When the (10-10) surface plane of ZrPtSi (space group P6$_{3}$mc) (3.6 Å film) is calculated with r2SCAN, the work function is 4.70 eV.
We ran LDA on the (11-20) surface of Ti4AlC2S (space group P-6m2) (7.8 Å film) and found that its work function is 3.62 eV.
When the (11-20) surface of IrRh2CoAl4 (space group R-3m) (8.3 Å film) is calculated with r2SCAN, the work function is 5.03 eV.
When the (100) surface plane of Pd$_{5}$Au (space group C2/m) (9.0 Å film) is calculated with MVS, the work function is 5.19 eV.
When the (110) surface plane of Mn$_{5}$Fe$_{2}$Ni$_{3}$ (space group Cmmm) (6.9 Å film) is calculated with PBEsol (remark: doubtful), the work function is 4.32 eV.
When the (100) surface of U2Co2Al (space group P4/mbm) (14.0 Å film) is calculated with PBEsol, the work function is 3.09 eV.
We ran r2SCAN on the (110) surface plane of MnP-type PdSi (8.7 Å film) and found that its work function is 4.63 eV.
When the (110) surface plane of Ca$_{5}$Zn$_{4}$Ge (space group P4/mmm) (7.6 Å film) is calculated with PBEsol, the work function is 3.16 eV.
We ran HSEsol on the (101) surface plane of Hf$_{4}$InSn (space group P4/mcc) (4.3 Å film) and found that its work function is 4.19 eV.
We ran LDA on the (001) surface plane of ZrCrB (space group P4/nmm) (20.1 Å film) and found that its work function is 3.83 eV.
When the (100) surface of CoGe (space group Pnma) (13.4 Å film) is calculated with HSE06, the work function is 4.74 eV.
When the (110) surface plane of Sc$_{2}$NiGa (space group P4/mmm) (4.5 Å film) is calculated with r2SCAN, the work function is 3.60 eV.
We ran HSE06 on the (100) surface plane of FeCo$_{2}$Pt (space group I-4m2) (5.4 Å film) and found that its work function is 4.31 eV.
When the (11-20) surface plane of SrAuBi (space group P-6m2) (7.2 Å film) is calculated with r²SCAN+D3(BJ)-ATM (remark: doubtful: the k-mesh, or the interpolation on it, may be too coarse), the work function is 3.35 eV.
When the (110) surface of Ca2PtAu (space group P4/mmm) (9.9 Å film) is calculated with PBEsol, the work function is 2.90 eV.
When the (10-11) surface plane of Mg$_{4}$Au$_{2}$In (space group R-3m) (4.0 Å film) is calculated with rev-vdW-DF2, the work function is 3.37 eV.